First-principles data

r²SCAN+rVV10 gives CuMn2Te4 (space group Fd-3m) a C11 of 78.8 GPa, a C12 of 47.5 GPa and a C44 of 21.2 GPa. r2SCAN meta-GGA gives rhombohedral cesium hexafluoroniobate(V) (space group R-3, rhombohedral) a C11 of 31.5 GPa, a C12 of 8.7 GPa, a C13 of 4.2 GPa, a C33 of 31.3 GPa, a C44 of 3.0 GPa and a C14 of -0.6 GPa. r²SCAN+rVV10 predicts that Sr8Bi5As (space group I-4) has a C11 of 70.4 GPa, a C12 of 15.6 GPa, a C13 of 17.2 GPa, a C33 of 62.6 GPa, a C44 of 10.0 GPa and a C66 of 15.7 GPa. r²SCAN+rVV10 predicts that monoclinic CdBiSb (space group C2, monoclinic) has a C44 of 4.3 GPa, a C55 of 4.8 GPa, a C66 of 28.6 GPa, a C15 of 2.6 GPa, a C25 of 2.2 GPa and a C35 of 6.4 GPa. r2SCAN meta-GGA gives orthorhombic Mn3Ni2Pt3 (space group Immm, orthorhombic) a C11 of 264 GPa, a C12 of 152 GPa, a C13 of 155 GPa, a C22 of 270 GPa, a C23 of 140 GPa and a C33 of 253 GPa. r2SCAN meta-GGA gives monoclinic Ag5Al2 (space group C2/c, monoclinic) a C46 of -0.5 GPa. r²SCAN+rVV10 gives triclinic C10H6BrN3S (space group P-1, triclinic) a C11 of 30.0 GPa, a C12 of 5.4 GPa, a C13 of 6.0 GPa, a C22 of 15.2 GPa, a C23 of 11.9 GPa and a C33 of 17.0 GPa. r2SCAN meta-GGA gives Zr4VNi4P4 (space group I4/m) a C16 of 3.5 GPa. r2SCAN meta-GGA gives RbAlAs2O7 (space group P-1) a C44 of 50.3 GPa, a C55 of 39.1 GPa, a C66 of 50.2 GPa, a C14 of 2.6 GPa, a C15 of 1.4 GPa and a C16 of 0.8 GPa. r2SCAN meta-GGA gives hexagonal Ca2Zn6Ge3 (space group P-62m, hexagonal) a C11 of 143 GPa, a C12 of 51.2 GPa, a C13 of 21.5 GPa, a C33 of 142 GPa and a C44 of 33.7 GPa. r²SCAN+rVV10 gives monoclinic C6H6CdN8O4 (space group C2/c, monoclinic) a C11 of 69.8 GPa, a C12 of 17.0 GPa, a C13 of 20.9 GPa, a C22 of 20.2 GPa, a C23 of 22.8 GPa and a C33 of 41.4 GPa. r2SCAN meta-GGA predicts that NbMnFeAl (space group F-43m) has a C11 of 189 GPa, a C12 of 121 GPa and a C44 of 106 GPa. r2SCAN meta-GGA predicts that hexagonal LaAu2 (space group P6/mmm, hexagonal) has a C11 of 141 GPa, a C12 of 125 GPa, a C13 of 54.1 GPa, a C33 of 82.2 GPa and a C44 of 18.3 GPa. r2SCAN meta-GGA predicts that monoclinic Ti4NbIr (space group C2/m, monoclinic) has a C44 of 66.2 GPa, a C55 of 55.1 GPa, a C66 of 62.5 GPa, a C15 of 3.6 GPa, a C25 of 1.9 GPa and a C35 of -3.1 GPa. r2SCAN meta-GGA predicts that tetragonal La6ScIn (space group P4/mmm, tetragonal) has a C11 of 48.8 GPa, a C12 of 21.9 GPa, a C13 of 22.1 GPa, a C33 of 52.3 GPa, a C44 of 22.3 GPa and a C66 of 23.9 GPa. r²SCAN+U predicts that monoclinic Sr3Cr2ZrO9 (space group C2, monoclinic) has a C44 of 112 GPa, a C55 of 108 GPa, a C66 of 107 GPa, a C15 of 7.0 GPa, a C25 of -1.2 GPa and a C35 of 1.5 GPa. r²SCAN+U predicts that monoclinic BaFe(PO4)F2 (space group P21/c, monoclinic) has a C46 of -12.3 GPa. r2SCAN meta-GGA predicts that SrPdP2O7 (space group Imma) has a C11 of 77.8 GPa, a C12 of 49.6 GPa, a C13 of 38.2 GPa, a C22 of 130 GPa, a C23 of 56.5 GPa and a C33 of 173 GPa. r²SCAN+U predicts that tetragonal Ba2ScMoO6 (space group P42/mnm, tetragonal) has a C11 of 280 GPa, a C12 of 104 GPa, a C13 of 90.0 GPa, a C33 of 293 GPa, a C44 of 86.3 GPa and a C66 of 103 GPa. r2SCAN meta-GGA predicts that monoclinic La3Mg7Ir4 (space group C2/m, monoclinic) has a C11 of 110 GPa, a C12 of 72.6 GPa, a C13 of 40.4 GPa, a C22 of 119 GPa, a C23 of 59.3 GPa and a C33 of 116 GPa. r2SCAN meta-GGA gives tetragonal Ca2NbIr4Ge3 (space group P-4m2, tetragonal) a C11 of 187 GPa, a C12 of 130 GPa, a C13 of 113 GPa, a C33 of 237 GPa, a C44 of 53.6 GPa and a C66 of 80.6 GPa. r2SCAN meta-GGA gives MgHf3Zn4 (space group Pmmm) a C11 of 134 GPa, a C12 of 95.0 GPa, a C13 of 96.0 GPa, a C22 of 195 GPa, a C23 of 29.3 GPa and a C33 of 191 GPa. r2SCAN meta-GGA gives triclinic PbZnBP2O9 (space group P-1, triclinic) a C11 of 96.5 GPa, a C12 of 33.4 GPa, a C13 of 52.2 GPa, a C22 of 79.0 GPa, a C23 of 59.5 GPa and a C33 of 132 GPa. r2SCAN meta-GGA gives monoclinic Mg2HfZrN4 (space group P2/m, monoclinic) a C46 of -51.3 GPa.